Simulation summary

At the TASK on r²SCAN geometries level, heavily doped AlSb (F-43m) with 3.12% substitution of Al by Ge ([Ge] = 5.4×10²⁰ cm⁻³) (periodic array of neutral dopants, at the undoped r2SCAN+rVV10 lattice, no spin-orbit coupling) (remark: not checked against measurements) shows a total magnetic moment per dopant of 0.87 μB, an on-site magnetic moment of germanium of 0.14 μB and a magnetic moment on the neighbours of Ge of 0.34 μB.
According to PBEsol on HSE06 geometries, zinc substituting for aluminum paired with hafnium substituting for aluminum (Zn_Al–Hf_Al) in w-aluminum nitride (charge +1, spin 1/2, about Cs symmetry, nucleus: Al with 4 N at 1.87 to 1.90 Å, 1.9 Å from the atom with the most spin, mean of 2 alike) has a ²⁷Al C_Q of 4.23 MHz and a net spin within the atom's Voronoi cell of 0.000 electrons.
At the r²SCAN+rVV10 level, a 4-atom Mg cluster on Si(100)-(2×1), with one H on each dimer atom (unreacted with the surface) (remark: this method missed its lab check; rests on an intact structure that is metastable against reacting with the surface) shows an E(heaped or upright) − E(flat-lying) of 0.27 eV.
At the rev-vdW-DF2//r²SCAN+rVV10 level, the reaction Al* + F* + iPrOH(g) → Al(OiPr)* + HF(g) at a top Al atom (originally bonded to 3 F and 3 O) on fluorinated α-phase Al2O3(0001) with 10.2 F per square nanometre (in a rebuilt form of the surface, 1.37 nm² cell) (remark: not checked against measurements; the surface has many rebuilt forms, and lower ones may exist) shows a ΔE_rxn for the ligand-uptake step of -0.65 eV.
At the r²SCAN molecular dynamics level, the recoil ejection of F from the surface of initially clean Al(100) surface with F at a coverage of 12.6 × 10¹⁴ cm⁻² (kick along the outward normal to the F atom, which has 2 F-Al bonds to the surface and is outermost, 1.27 nm² cell at 0 K, one trajectory after a recoil of 9.717 eV) (remark: the fragment may still share charge with the slab where its flight was stopped) shows a peak restoring force on F of 4.36 eV/Å, a fluorine height increase Δh at peak force of 0.63 Å, a polar angle of the outgoing velocity as the F comes free of 0 °, an E_∥ of F as it clears the surface of 0.00 eV, a kinetic energy in the slab upon escape of the fluorine atom of 0.83 eV and a maximum atomic displacement in the slab as the F atom clears the surface of 0.59 Å.
At the r²SCAN on HSE06 geometries level, Co on Ti's site in anatase TiO2 (space group I41/amd) (charge -2, spin 3/2, about C2 symmetry, nucleus: Ti with 6 O at 1.83 to 2.00 Å, 3.76 Å from the atom with the most spin, mean of 2 alike) shows a net spin within the atom's Voronoi cell of 0.016 electrons.
At the r²SCAN on HSE06 geometries level, tellurium substituting for oxygen (Te_O) in α-quartz silica (space group P3_221, No. 154) (charge +1, spin 1/2, about C1 symmetry, nucleus: Si with 3 O at 1.59 to 1.60 Å and 1 Te at 2.47 Å, 2.47 Å from the atom with the most spin, mean of 2 alike) shows a net spin within the atom's Voronoi cell of 0.000 electrons.
According to RPBE, N at the Σ5 (001) twist grain boundary in fcc Ir (one solute atom per 0.74 nm²) (remark: the same calculation in r2SCAN missed its lab check) has a segregation energy at the most stable site, relative to an interstitial site in bulk Ir (negative = favorable segregation) of -1.48 eV.